Calculated properties

Q: What does DFT-r2SCAN give for Sn4PbGeS2Te4 [Cm] (remark: doubtful: this method may have relaxed the cell to another structure than the given one)?
A: The energy of mixing from Sn2GeSTe2 and Sn2PbSTe2 in the P3m1 structure is -6.060 meV/atom.